Crystal  Symmetry  Method  Reflectance (450 nm) [%]  Reflectance (550 nm) [%]  Reflectance (633 nm) [%]  Reflectance (650 nm) [%]
NbRuRhPd  Pmmm  r2SCAN  65  66  67  68
As  P-3m1  r²SCAN+rVV10  39  36  35  35
Ta2Ni2Ga  Cmmm  r2SCAN  51  53  56  55
SrAlSn2  P21/m  r2SCAN  59  53  48  47